LiZnTi4O8 (F-43m)
functional: r2SCAN
shear modulus: 60 GPa
Young's modulus: 159 GPa

Mg₂Te₃O₈ (C2/c)
functional: r2SCAN
shear modulus: 35 GPa
Young's modulus: 86 GPa

Pt₃In₃Ge₄ (Im3̄m)
functional: r2SCAN
shear modulus: 48 GPa
Young's modulus: 127 GPa

Ti₂AgC (R3̄m)
functional: r2SCAN
shear modulus: 66 GPa
Young's modulus: 169 GPa